1. TaCl5 + SiH3 → TaCl4 + SiH3Cl reaction with all species adsorbed on Si-terminated TaSi2(10-12): rev-vdW-DF2 (remark: the barrier may be far too high, as the path may not begin at the reactant's lowest pose; further bonds break past the saddle) Ta-Cl bond length in the transition state (breaking bond) 2.61 Å, forming Cl-Si bond distance at the TS 2.57 Å, transition-state imaginary-mode wavenumber with immobile slab atoms, sign dropped 162 cm⁻¹, q_ads(TS), net Bader charge -0.93 e, ZPE correction to Ea,fwd -0.02 eV